Simulation summary

| Compound | System | Functional | Remark | Difference in vacuum energy level, positively poled face minus negatively poled face [eV] |
|---|---|---|---|---|
| freestanding (111)-oriented Hf0.5Zr0.5O2 thin film 5 cation layers thick, cut from the ferroelectric orthorhombic Pca2_1 phase | polar axis c, Hf and Zr in alternate planes, at +1.5% biaxial strain, with 1 × (OH⁻ added on the positive face and H⁺ added on the negative face) per 47 Å² cell | PBEsol on r2SCAN+rVV10 geometries | not checked against measurements; sensitive to the arrangement of H | 0.63 |
| a free-standing (001) film of 4 cation layers cut from polar orthorhombic (Pca21) HfO2 | polar axis c, with 1 × (OH⁻ added on the positive face and H⁺ added on the negative face) per 26 Å² cell | LDA on r2SCAN+rVV10 geometries | not checked against measurements; sensitive to the arrangement of H | 0.02 |
| freestanding (011)-oriented ZrO2 thin film 7 cation layers thick, cut from the ferroelectric orthorhombic Pca2_1 phase | polar c axis, bare surfaces | LDA on r2SCAN+rVV10 geometries | not checked against measurements; it may have no barrier to the lower form; only metastable | -1.49 |
| a free-standing (0001) film of 4 cation layers cut from wurtzite (P63mc) AlN | 2×2 cell, with 3 × (OH⁻ added on the positive face and H⁺ added on the negative face) per 33 Å² cell | LDA on r2SCAN+rVV10 geometries | not checked against measurements; sensitive to the arrangement of H | 1.15 |